{"formula": "Pb2TiSnO6", "sg": "P4mm", "xc": "WC", "calculated band gap [eV]": 1.67}
{"formula": "TiPd", "sg": "R-3m", "xc": "SCAN", "remark": "doubtful", "DOS within ~0.2 eV of E_F [states/eV per atom]": 1.173}
{"formula": "In3AlP3As", "sg": "P3m1", "xc": "DFT-LDA", "remark": "doubtful: it includes the strain energy of another functional's geometry", "E_f [eV atom⁻¹]": -0.27}
{"formula": "Sn2MnO4", "sg": "Fd-3m", "xc": "DFT (r2SCAN)", "magnetic moment per atom [μB/atom]": 0.65}
{"formula": "Ba2RuPbO6", "sg": "P4/mmm", "xc": "DFT (PBEsol)", "magnetic moment per atom [μB/atom]": 0.27}
{"formula": "TlAgSe", "sg": "P4/mmm", "case": "at 15 GPa", "xc": "DFT (r2SCAN)", "DOS within ~0.2 eV of E_F [states/eV per atom]": 0.328}
{"formula": "LiNaClBr", "sg": "R3m", "case": "under biaxial strain of +3% in the (0001) plane", "xc": "PET-OMat-S (machine-learned potential)", "cell volume per atom [A^3/atom]": 23.0}
{"formula": "Cd4SnSe5", "sg": "I4/mmm", "case": "in the unit cell of Pb4SnSe5", "xc": "DFT (PBEsol)", "DOS within ~0.2 eV of E_F [states/eV per atom]": 0.171}
{"formula": "rock salt lead telluride", "sg": "Fm-3m", "experiment": "a = 6.46 Å (single crystal, 300 K), density 8.16 g/cm³ (altaite, 293 K)", "xc": "DFT (PBE)", "cell parameter a [Å]": 6.569, "density ρ [g/cm^3]": 7.846, "average nearest-neighbor distance ⟨d_NN⟩ [Å]": 3.284}
{"formula": "PbSnO2", "sg": "P4/nmm", "xc": "r²SCAN+rVV10", "single-crystal elastic constant C33 [GPa]": 29.90, "single-crystal elastic constant C44 [GPa]": 24.27, "polycrystalline Poisson's ratio ν (Hill average)": 0.273}
{"formula": "SnWS4", "sg": "P-6m2", "xc": "rev-vdW-DF2", "cell volume per atom [A^3/atom]": 20.2}
{"formula": "GaGe2SbS5", "case": "2D slab", "xc": "DFT (PBEsol)", "remark": "doubtful", "EA [eV]": 4.54}